{"formula": "orthorhombic KCNS", "xc": "DFT-LDA", "computed smallest direct gap [eV]": 3.999}
{"formula": "LaAg2Zn", "sg": "R-3m", "case": "(11-20) surface, 11.4 Å film", "xc": "DFT (r2SCAN)", "average DOS within approximately ±0.2 eV of the Fermi level [states/eV per atom]": 0.783}
{"formula": "CoPtGe", "case": "(010) film, ~9 Å thick, indexed on the ordered crystal's axes, outermost Co replaced by Ru", "xc": "HISS", "remark": "doubtful", "work function φ [eV]": 4.78}
{"formula": "Fe6Co5Ni", "sg": "P-3m1", "xc": "EAM (force field)", "lowest optical-branch frequency at the BZ center (negative for an imaginary mode) [cm^-1]": 87.29}
{"formula": "Ta4Mo", "sg": "I4/m", "xc": "EAM (force field)", "compression modulus [GPa]": 205}
{"formula": "HfPdSi", "sg": "Pnma", "case": "Sc substituting for Hf, 1 in 8", "xc": "DFT-LDA", "remark": "doubtful: it includes the strain energy of another functional's geometry", "substitution energy E_sub [eV]": -0.01}
{"formula": "trigonal TaHf2C2N", "sg": "P3m1, No. 156", "case": "neutral antisite nitrogen on the carbon sublattice (N_C) (next to 3 Hf and 3 Ta), relative to the pure elements, supercell of 54 atoms", "xc": "PET-OMAD-S (machine-learned potential)", "E_form [eV]": -1.35}
{"formula": "tetragonal In3TiZr4", "sg": "I4/mmm, No. 139", "xc": "PET-OMAD-S (machine-learned potential)", "compression modulus [GPa]": 96}
{"formula": "tetragonal ZnLa2N2", "sg": "I4/mmm, No. 139", "case": "oxygen-on-nitrogen substitution (O_N), sublattice concentration 1/10", "xc": "DFT-LDA", "remark": "doubtful: the cells may differ in a second way, such as a distortion that only some of them made, so their differences needn't come from the stated change", "average DOS within approximately ±0.4 eV of the Fermi level [states/eV per atom]": 0.273}
{"formula": "orthorhombic Au4Ba3 (100)", "sg": "Immm, No. 71", "case": "10.9 Å thick layer", "xc": "DFT (PBEsol)", "work function φ [eV]": 2.97}
{"formula": "monoclinic TiTl2Cl2Br4 (001)", "sg": "C2/m, No. 12", "case": "11.7 Å thick layer", "xc": "DFT (PBEsol)", "EA [eV]": 4.94}
{"formula": "cubic SnTi3H", "sg": "Pm-3m, No. 221", "case": "neutral vacancy on the hydrogen sublattice (V_H), 35-atom host supercell", "xc": "r2SCAN+SOC", "average DOS within approximately ±0.4 eV of the Fermi level [states/eV per atom]": 0.983}
{"formula": "hexagonal PtZrSi", "sg": "P6_3mc, No. 186", "xc": "DFT (r2SCAN)", "E_form [eV atom⁻¹]": -1.14}
{"formula": "trigonal CoRu2 (0001)", "sg": "P-3m1, No. 164", "case": "18.9 Å thick layer", "xc": "PBEsol+SOC", "average DOS within approximately ±0.2 eV of the Fermi level [states/eV per atom]": 1.506, "largest local magnetic moment (spin contribution) [μB]": 1.009, "largest orbital moment magnitude on any atom [μB]": 0.060}
{"formula": "tetragonal RhRuZrMg", "sg": "P4mm, No. 99", "case": "lithium-on-magnesium substitution (Li_Mg), sublattice concentration 1/8", "xc": "r2SCAN+rVV10", "average DOS within approximately ±0.4 eV of the Fermi level [states/eV per atom]": 0.472}
{"formula": "rhombohedral Al2GaNi4Y", "sg": "R-3m, No. 166", "xc": "DFT (PBEsol)", "compression modulus [GPa]": 128}
{"formula": "triclinic Ta2CuO6 (100)", "sg": "P-1, No. 2", "case": "3.6 Å thick layer", "xc": "DFT (r2SCAN)", "remark": "not the ground state", "largest local magnetic moment (spin contribution) [μB]": 0.684}
{"formula": "tetragonal Al2GaInP4", "sg": "P-4m2, No. 115", "xc": "hybrid DFT (HSE06)", "computed maximum gap around the Fermi energy [eV]": 2.224, "computed occupied-unoccupied gap [eV]": 2.224}
{"formula": "YSc4InN6", "sg": "Pm", "xc": "HSE12s", "computed maximum gap around the Fermi energy [eV]": 1.704, "computed occupied-unoccupied gap [eV]": 1.704}
{"formula": "tetragonal AlIn4P5", "sg": "I-4m2, No. 119", "xc": "DFT (r2SCAN)", "electron effective mass m* [m0]": 0.12}
{"formula": "monoclinic CoAsO4", "sg": "C2/m, No. 12", "xc": "rVV10", "computed bandgap energy [eV]": 1.12}
{"formula": "trigonal GaSF", "sg": "P3m1, No. 156", "case": "sheet, 4 ML", "xc": "PBEsol+D3+SOC", "remark": "doubtful", "work function φ [eV]": 3.14}
{"formula": "tetragonal Ti4GeSi (101)", "sg": "P4/mcc, No. 124", "case": "7.7 Å thick layer", "xc": "hybrid DFT (HSE06)", "remark": "doubtful: it includes the strain energy of another functional's geometry", "surface energy γ [J/m²]": 2.19}
{"formula": "cubic InCoRhSc (110)", "sg": "F-43m, No. 216", "case": "6.6 Å thick layer", "xc": "SevenNet-0 (machine-learned potential)", "surface energy γ [J/m²]": 1.45}